Simulation summary

[GGA-PBE] TiCr3O6 (R3), +1.5% shear strain between [1-100] and [0001]: net magnetic moment = 0.20 μB/atom